According to PET-MAD-S 1.6 (machine-learned potential), Ag2CdSiS4 in I-42m has a formation enthalpy of -0.58 eV/atom. According to PBEsol, La3Au2Sn4 in C2/m has a formation enthalpy of -0.80 eV/atom. At the PET-MAD-S 1.6 (machine-learned potential) level, CsMg2Ca2As3 in Pmmm shows a formation enthalpy of -0.97 eV/atom. According to AM05, WRuIr2O8 in Cmm2 (remark: doubtful: it includes the strain energy of another functional's geometry) has a formation enthalpy of -1.10 eV/atom. At the vdW-DF2 level, Ba2Sr2LiZn in Amm2 (remark: doubtful: it includes the strain energy of another functional's geometry) shows a formation enthalpy of -0.09 eV/atom. At the SevenNet-0 (machine-learned potential) level, SrTaO3 in I4/mcm shows a formation enthalpy of -2.89 eV/atom. According to AM05, SrSnS3 in Cmcm (remark: doubtful: it includes the strain energy of another functional's geometry) has a formation enthalpy of -1.01 eV/atom. At the MACE-MPA-0 (machine-learned potential) level, Sc4CoNi3 in Pmm2 shows a formation enthalpy of -0.42 eV/atom. According to SOGGA, PdNS2F6 in Cmmm (remark: doubtful: it includes the strain energy of another functional's geometry) has a formation enthalpy of -0.83 eV/atom. At the r2SCAN+rVV10 level, Ni5PdIn9 in P31m shows a formation enthalpy of -0.28 eV/atom. According to r²SCAN, Fr9SbAs2 in Immm has a formation enthalpy of -0.35 eV/atom. According to RPA@r2SCAN, InGaSSe in P3m1 (remark: doubtful: it includes the strain energy of another functional's geometry) has a formation enthalpy of -0.67 eV/atom. At the PBEsol level, HfZr4Hg in P4/mmm shows a formation enthalpy of -0.10 eV/atom. According to MS-PBEl, MoPt2S6 in C2/m (remark: doubtful: it includes the strain energy of another functional's geometry) has a formation enthalpy of -0.25 eV/atom. According to MACE-MPA-0 (machine-learned potential), Sr3Sc2HfO9 in P-3m1 has a formation enthalpy of -3.12 eV/atom. According to MACE-MPA-0 (machine-learned potential), Al2NiCu2 in I4/mmm has a formation enthalpy of -0.38 eV/atom. According to SevenNet-0 (machine-learned potential), NbCo4Ti5 in P4/mmm (remark: doubtful: it relaxed to a cell whose proportions differ from the given one's by over 8%) has a formation enthalpy of -0.38 eV/atom. At the BLYP level, BeCd3S2Se2 in R3m (remark: doubtful: it includes the strain energy of another functional's geometry) shows a formation enthalpy of -0.66 eV/atom. At the LDA level, YGe2 in Cmcm (remark: doubtful: it includes the strain energy of another functional's geometry) shows a formation enthalpy of -0.70 eV/atom. At the rev-vdW-DF2 level, Sn4Zn4Te3Se5 in Cmm2 shows a formation enthalpy of -0.36 eV/atom. At the LDA level, RhFe3 in Pmmn (remark: doubtful: it includes the strain energy of another functional's geometry) shows a formation enthalpy of -0.07 eV/atom. According to WC, Mg3HgZn4Te8 in P3m1 (remark: doubtful: it includes the strain energy of another functional's geometry) has a formation enthalpy of -0.44 eV/atom. According to r2SCAN+SOC, Ti3VMoC5 in Cm (remark: doubtful: it includes the strain energy of another functional's geometry) has a formation enthalpy of -0.77 eV/atom. At the PBEsol level, NpNi2Ge2 in I4/mmm (remark: not the ground state; doubtful) shows a formation enthalpy of -0.31 eV/atom.